First-principles data

Task: estimate the PBEsol result for La2NiCuSi4 (space group Amm2).
Answer: density of states within about 0.4 eV of the Fermi level 0.318 states/eV per atom

Task: estimate the r²SCAN+D3(BJ) result for a neutral hydrogen interstitial (H$_{i}$) in HfPt$_{4}$Se$_{10}$ (space group P$\bar{3}$m1) (calculated in a cell of 45 atoms).
Answer: density of states within about 0.4 eV of the Fermi level 0.168 states/eV per atom

Task: estimate the PBEsol result for a selenium-on-oxygen substitution (Se$_{O}$) in BaLaO (space group P4/nmm) (on 1 of 8 sublattice sites) (remark: doubtful: a reported test of magnetic order or of stability may not show what is said of it).
Answer: density of states within about 0.4 eV of the Fermi level 1.119 states/eV per atom

Task: estimate the r²SCAN+SOC result for BiLa$_{2}$O$_{2}$ (space group I4/mmm).
Answer: density of states within about 0.4 eV of the Fermi level 0.175 states/eV per atom